DFT results

Q: What does r²SCAN+D3(BJ) give for Lu$_{2}$PbF$_{2}$ (No. 166)?
A: The formation energy is -2.1 eV atom⁻¹.